1. TaMo (space group Cmmm), (131) surface: r2SCAN meta-GGA surface energy per unit area 2.90 J m⁻²
2. Zn(OH)<sub>2</sub>·H<sub>2</sub>O (space group R3), (01-12) face: r2SCAN meta-GGA surface energy per unit area 0.31 J m⁻²
3. Mg<sub>2</sub>Pd<sub>2</sub>GeTe (space group P-4m2), (102) face: r2SCAN+rVV10 (remark: perhaps lowered by a distortion) surface energy per unit area 0.95 J m⁻²
4. La<sub>2</sub>MgC<sub>4</sub> (space group P4/mbm), (102) face: r2SCAN meta-GGA surface energy per unit area 1.25 J m⁻²
5. KScS<sub>2</sub> (space group R-3m), (10-14) face: r2SCAN+rVV10 surface energy per unit area 0.50 J m⁻²
6. Pb<sub>6</sub>TeO<sub>12</sub> (space group R3), (10-11) face: r2SCAN meta-GGA surface energy per unit area 0.42 J m⁻²
7. Ag<sub>2</sub>InAlTe<sub>4</sub> (space group I-4), (101) face: r2SCAN meta-GGA surface energy per unit area 0.30 J m⁻²
8. ZnBe<sub>3</sub>Te<sub>4</sub> (space group P-43m), (331) face: r2SCAN+rVV10 surface energy per unit area 0.67 J m⁻²